a-SiO2 with 4.1 F/nm², ligand transfer F* + In(CH3)3 → CH3* + InF(CH3)2, which hands CH3 to a top Si atom (originally bonded to 3 O and 1 F), periodic surface cell, 1.45 nm² in area
functional: ωB97M-V//r2SCAN+rVV10
remark: r2SCAN+rVV10 missed its lab check on barriers; one patch of a glass that a learned potential made; the surface is metastable, as it has a lower form
intrinsic activation energy (relative to the adsorbed reactant): 1.37 eV
ETS − E_separated reactants: 0.66 eV
reverse barrier from the adsorbed products: 1.30 eV
largest cumulative energy rise from any state to a later one on the reaction and desorption pathway: 1.37 eV